Calculated properties

## CdZn₅S₄Se₂ [P3m1]
MACE-MPA-0+D3(BJ) (machine-learned potential) results
K0: 68 GPa

## Ca2Pd [I4/mmm]
SevenNet-0 (machine-learned potential) results
remark: without LO-TO splitting
highest Γ-point phonon frequency: 181 cm⁻¹

## intermetallic BaAg₂Sn₃ [P6/mmm]
MS-PBEl results
DOS near EF (about ±0.2 eV): 0.423 states/eV per atom

## intermetallic Au₂AgIn₂Sn [P4̄m2]
HSE06 results
ΔHf: -0.15 eV/atom

## MgZr₃Au₂NiAl₂ [Amm2], constrained to the MgZr₃Ir₂NiAl₂ lattice
r2SCAN+SOC results
DOS near EF (about ±0.2 eV): 0.498 states/eV per atom

## scandium indium aluminum nitride (Sc₂InAlN₄) [Pm], (010) in-plane biaxial strain of +1%
evGW@r2SCAN results
calculated minimum direct band gap: 3.237 eV

## gallium aluminum sulfide (GaAlS₃) [Cc], uniaxially strained by +0.5% along [001]
r2SCAN results
longest S–X distance (X = first-shell neighbor): 2.333 Å
average Poisson strain: -0.129 %

## intermetallic Ta₂Al [P6₃/mmc]
PET-MAD-S 1.6 (machine-learned potential) results
ΔHf: -0.17 eV/atom
measured: Ta2Al (P42/mnm): formation enthalpy = -34.2 kJ/mol (298 K, Knudsen effusion mass spectrometry)

## InVO4 [Cmcm], +0.8% uniaxial strain along [100]
PBEsol results
lowest zone-center optical phonon frequency (negative if imaginary): 101.6 cm⁻¹
relative permittivity εr (electronic contribution, averaged over directions): 4.173
directionally averaged long-wavelength refractive index: 2.043

## KTlCu₄Nb₂S₈ [Pm], (100) in-plane biaxial strain of +1%
DD-RSH-CAM+SOC results
calculated minimum direct band gap: 3.086 eV

## Mg3Rh2PtIn3 [P-62m]
PET-OMat-S (machine-learned potential) results
volume per atom: 18.3 Å³/atom

## intermetallic NiAuPb₂ [P3̄m1]
PBEsol results
Debye characteristic temperature from elastic data: 175.6 K

## GaSeH [P1]
PBEsol+D3 results
volume per atom: 19.7 Å³/atom

## LuCuGe [P63mc]
PBEsol results
K0: 107 GPa

## rubidium nitride (RbN₃) [R3̄m]
mBJ results
remark: doubtful
hole effective mass mh* harmonically averaged over directions: 3.785 m0

## beryllium zinc telluride (BeZn₃Te₄) [P4̄3m], (001)-plane biaxial strain: +3%, cell clamped out of plane
r2SCAN results
E_strained − E_unstrained: 16.55 meV atom⁻¹
half-trace of the in-plane stress tensor (compression negative): 3.064 GPa